DFT results

## TaW5Mo in Fmm2
r2SCAN+rVV10 results
remark: doubtful: it includes the strain energy of another functional's geometry
E_f: -0.03 eV atom⁻¹

## BiNiAuAg in P3m1
DFT (PBEsol) results
E_f: 0.32 eV atom⁻¹

## Li2Ge4O9 in Pca21
HSE06 hybrid DFT results
E_f: -1.83 eV atom⁻¹

## Zr3NbCN2 in Imm2
r2SCAN meta-GGA results
remark: doubtful
E_f: -1.31 eV atom⁻¹

## Cu9Mn2Sb in P4/mmm
r2SCAN meta-GGA results
remark: doubtful: it includes the strain energy of another functional's geometry
E_f: 0.04 eV atom⁻¹

## In3AuPt2Gd3 in P-62m
HSE06 hybrid DFT results
E_f: -1.00 eV atom⁻¹

## Y4SnSbS2 in P2/m
PET-OMAD-S (machine-learned potential) results
E_f: -1.54 eV atom⁻¹

## Zr2SiC in P63/mmc
PET-OMAD-S (machine-learned potential) results
E_f: -0.86 eV atom⁻¹

## SnHgCu2SSe3 in Amm2
DFT-LDA results
remark: doubtful: it includes the strain energy of another functional's geometry
E_f: -0.22 eV atom⁻¹

## LaSbO4 in I41/a
HSE06 hybrid DFT results
E_f: -2.43 eV atom⁻¹

## Mn3Cr5 in Im-3m
r2SCAN meta-GGA results
E_f: 0.36 eV atom⁻¹

## Lu3CP in Cmcm
optB88-vdW results
remark: doubtful: it includes the strain energy of another functional's geometry
E_f: -0.91 eV atom⁻¹

## Al3NiCoIrZr3 in P-62c
vdW-DF-C09 results
remark: doubtful: it includes the strain energy of another functional's geometry
E_f: -0.73 eV atom⁻¹

## Pd3Au4Mn2 in C2/m
PET-OMat-S (machine-learned potential) results
remark: not the ground state
E_f: -0.21 eV atom⁻¹

## Ni2PtCo2Mn3 in Fmm2
SevenNet-l3i5 (machine-learned potential) results
remark: doubtful: it relaxed to a cell whose proportions differ from the given one's by over 8%
E_f: -0.02 eV atom⁻¹

## Co2NiPt2 in R3m
DFT (PBEsol) results
E_f: 0.10 eV atom⁻¹

## ordered PbSe0.5Te0.5 in Pmn21
r2SCAN+rVV10 results
E_f: -0.56 eV atom⁻¹

## Pt5Ge in Cmmm
DFT-LDA results
remark: doubtful: it includes the strain energy of another functional's geometry
E_f: -0.14 eV atom⁻¹

## Pb2NbTaY2 in P-4m2
SCAN results
E_f: -0.35 eV atom⁻¹

## Ta3Nb3W4Mo4 in Cmmm
r2SCAN meta-GGA results
E_f: -0.06 eV atom⁻¹

## AgAu3La4 in Pmm2
DFT-LDA results
remark: doubtful: it includes the strain energy of another functional's geometry
E_f: -0.64 eV atom⁻¹

## Sc6Cu2Ga3Sn in I4mm
MACE-MPA-0 (machine-learned potential) results
E_f: -0.49 eV atom⁻¹

## Eu2H3Br in P-3m1
SevenNet-0 (machine-learned potential) results
E_f: -1.04 eV atom⁻¹

## IrCo3Rh8Mo4 in Cm
DFT (PBEsol) results
E_f: -0.21 eV atom⁻¹

## Mo3Ta2 in I4/mmm
r2SCAN+SOC results
E_f: -0.20 eV atom⁻¹

## Cu3RuNb2 in P63/mmc
HSE06 hybrid DFT results
E_f: 0.09 eV atom⁻¹

## RuCoSb2 in P21/m
DFT (PBEsol) results
E_f: -0.17 eV atom⁻¹

## Hf2SnV2Se10 in P-3m1
PET-OMat-S (machine-learned potential) results
remark: doubtful: it includes the strain energy of another functional's geometry
E_f: -0.82 eV atom⁻¹

## Al4NiPtRu2 in P4mm
r2SCAN meta-GGA results
E_f: -0.82 eV atom⁻¹

## Au8SiGe3S12 in P1
r2SCAN meta-GGA results
E_f: -0.21 eV atom⁻¹

## Ga3Co7 in C2/m
DFT (PBEsol) results
E_f: -0.14 eV atom⁻¹

## TiMoCo in P3m1
r2SCAN meta-GGA results
E_f: 0.22 eV atom⁻¹